DFT results

r2SCAN+SOC predicts that Bi incorporated on the W sublattice (Bi_W) (next to 1 C and 5 N) in NbW3CN3 in Cm (substituted fraction x = 1/9) (remark: doubtful: it includes the strain energy of another functional's geometry) has a substitutional energy of 5.36 eV. HSE03+SOC gives the (10-10) BaAg2Al surface in P6_3/mmc (thickness t = 4.0 Å) a WF of 3.36 eV. PBEsol gives the (001) UWC2 surface in Pnma (thickness t = 5.5 Å) a WF of 4.87 eV. r2SCAN predicts that CaYLuO4 in Cmc2_1 (remark: doubtful) has a directional harmonic mean hole mass ⟨1/m_h*⟩⁻¹ of 1.431 m_e.